Calculated properties

1. FrGdS2 [R-3m]: r²SCAN+rVV10 energy above hull 0.0 meV/atom, density 6.14 g/cm³, formation energy with spin-orbit coupling -2.091 eV/atom
2. TaMo5 [No. 12]: r2SCAN states at the Fermi level 0.48 per eV per atom
3. PbVO2(PO4) [P21/c]: HSE06 computed least direct gap 3.67 eV, computed band gap with spin-orbit coupling 3.62 eV, computed least direct gap with spin-orbit coupling 3.64 eV
4. Nb2Al3 [Fdd2]: r2SCAN formation energy -0.37 eV per atom
5. CsCu2SnCl8 [No. 2]: r²SCAN+rVV10 shifted to the HSE06 gap computed onset above band gap 0.05 eV, onset of direct absorption at 10 per μm 0.96 eV, direct absorption at 589 nm 1.4 per μm, efficiency of an ideal solar cell 0.5 μm thick by direct absorption 17.1 %
6. Na3Pu2HfSe6 [No. 12]: r²SCAN+rVV10 nearest neighbours (Hf–Se) 2.72 Å, nearest neighbours (Pu–Se) 2.92 Å, nearest neighbours (Na–Se) 2.93 Å
7. RbSbS2 [P-1]: r²SCAN+rVV10 shifted to the HSE06 gap refractive index at long wavelengths 2.40, electronic permittivity 5.75, refractive index at 589 nm 2.61, birefringence at long wavelengths 0.422, birefringence at 589 nm 0.596, onset of direct absorption at 1 per μm 2.78 eV
8. CeNi5 [P6/mmm]: r2SCAN magnetisation 0.16 T, spin polarisation at Fermi level -53 %